| Crystal | Case | Functional | Remark | Hafnium 4f7/2 core-electron binding energy shift (ΔCEBE) from the same level in the substrate [eV] |
|---|---|---|---|---|
| hydroxylated m-HfO₂(1̄11) slab with 2.3 singly coordinated and 2.3 bridge-bonded OH groups per nm² of surface | surface Hf atom (bonded to 6 O, and to F of the adsorbate; 1.8 Å below the adsorbate-free surface's top heavy atom) beside intact adsorbed SF4, coverage 0.76 per nm² | HSE06 ΔSCF on r2SCAN+rVV10 geometries | its lab check passed, but had no case like this; partly dissociated, with a bond stretched by over 18%; at best metastable, as a reacted form is lower; less sure for a transition metal in a compound | 0.19 |